According to r2SCAN+U+rVV10, TlAgFeCl5 in #15 has a maximum spin moment within an atomic sphere of 3.87 Bohr magnetons.

According to r2SCAN+rVV10, Cs2Mn3Se4 in #72 has a maximum spin moment within an atomic sphere of 4.22 Bohr magnetons and a stabilization energy of the best altermagnetic state over the best competing magnetic state of -123 meV per magnetic atom.

According to DFT (r2SCAN), MgCo5Al4 in P4/mmm has a maximum spin moment within an atomic sphere of 0.58 Bohr magnetons.

According to DFT (r2SCAN), YFeNiGe2 in #119 has a maximum spin moment within an atomic sphere of 2.39 Bohr magnetons.

According to DFT (r2SCAN), MgTi4Pt5 in P4/mmm has a maximum spin moment within an atomic sphere of 0.62 Bohr magnetons.

According to DFT (r2SCAN), VMoCoPt in Pmmm has a maximum spin moment within an atomic sphere of 1.26 Bohr magnetons.

According to r2SCAN+U, SrLa3Ti4O12 in #1 has a maximum spin moment within an atomic sphere of 0.65 Bohr magnetons and a stabilization energy of the best altermagnetic state over the best competing magnetic state of -85 meV per magnetic atom.

At the r2SCAN+rVV10 level, FrCuPuSe3 in #63 shows a maximum spin moment within an atomic sphere of 4.28 Bohr magnetons and a stabilization energy of the best altermagnetic state over the best competing magnetic state of -28 meV per magnetic atom.

At the DFT (r2SCAN) level, Ag2F3 in #15 shows a maximum spin moment within an atomic sphere of 0.48 Bohr magnetons.

At the DFT (r2SCAN) level, ScTi3Mn8 in #8 shows a maximum spin moment within an atomic sphere of 3.17 Bohr magnetons.

According to r2SCAN+U, NiCoGeO4 in Imma has a maximum spin moment within an atomic sphere of 2.61 Bohr magnetons and a stabilization energy of the best altermagnetic state over the best competing magnetic state of -14 meV per magnetic atom.

According to r2SCAN+U, Zn2CoO4 in #91 has a maximum spin moment within an atomic sphere of 1.00 Bohr magnetons, an avg. spin splitting (VBM − 1 eV to VBM) of 0.031 eV, an average spin splitting in the lowest 1 eV of unoccupied states of 0.020 eV and a stabilization energy of the best altermagnetic state over the best competing magnetic state of 1.1 meV per magnetic atom.

According to DFT (r2SCAN), Th3P4-type Gd3S4 has a maximum spin moment within an atomic sphere of 6.98 Bohr magnetons and a stabilization energy of the best altermagnetic state over the best competing magnetic state of -1.9 meV per magnetic atom.

At the DFT (r2SCAN) level, NbCoP in #11 shows a maximum spin moment within an atomic sphere of 0.55 Bohr magnetons.

According to r2SCAN+U, ScWO4 in Cmmm has a maximum spin moment within an atomic sphere of 0.45 Bohr magnetons.

According to r2SCAN+U, Na2CeVO4 in #10 has a maximum spin moment within an atomic sphere of 2.11 Bohr magnetons.

According to DFT (r2SCAN), Na2Gd2MgSi4O12F2 in #14 has a maximum spin moment within an atomic sphere of 6.86 Bohr magnetons and a stabilization energy of the best altermagnetic state over the best competing magnetic state of -0.8 meV per magnetic atom.

At the DFT (r2SCAN) level, CoAuGe2 in #166 shows a maximum spin moment within an atomic sphere of 1.04 Bohr magnetons.

According to DFT (r2SCAN), Cm5O4(SeO3)2Br3 in #12 has a maximum spin moment within an atomic sphere of 6.46 Bohr magnetons.

According to DFT (r2SCAN), Mn2NiSn3 in #65 has a maximum spin moment within an atomic sphere of 3.40 Bohr magnetons and a stabilization energy of the best altermagnetic state over the best competing magnetic state of -150 meV per magnetic atom.

According to DFT (r2SCAN), Fe2CoIr3 in #65 has a maximum spin moment within an atomic sphere of 3.34 Bohr magnetons.

At the DFT (r2SCAN) level, MnPd3Zn2 in #123 shows a maximum spin moment within an atomic sphere of 4.14 Bohr magnetons.

At the r2SCAN+U level, YMnW2O8 in P-1 shows a maximum spin moment within an atomic sphere of 4.14 Bohr magnetons.

At the r2SCAN+U level, CaMg6MnO8 in #123 shows a maximum spin moment within an atomic sphere of 4.19 Bohr magnetons.

According to r2SCAN+rVV10, Tl4La3NpS8 in #166 has a maximum spin moment within an atomic sphere of 3.62 Bohr magnetons.

At the r2SCAN+rVV10 level, Fr2EuInI6 in Fm-3m shows a maximum spin moment within an atomic sphere of 6.75 Bohr magnetons.

At the DFT (r2SCAN) level, Sc2FeSn6 in #65 shows a maximum spin moment within an atomic sphere of 2.48 Bohr magnetons.

At the r2SCAN+U+rVV10 level, Rb3Hg2MnCl9 in #164 shows a maximum spin moment within an atomic sphere of 4.43 Bohr magnetons.

According to r2SCAN+U, MgMn4Si8O22 in #2 has a maximum spin moment within an atomic sphere of 3.96 Bohr magnetons.

According to r2SCAN+U, BaMn2(PO4)2 in #148 has a maximum spin moment within an atomic sphere of 4.22 Bohr magnetons.

According to DFT (r2SCAN), MnRu4Ga3 in #139 has a maximum spin moment within an atomic sphere of 3.11 Bohr magnetons.

At the DFT (r2SCAN) level, SrCa3Co in #11 shows a maximum spin moment within an atomic sphere of 1.78 Bohr magnetons.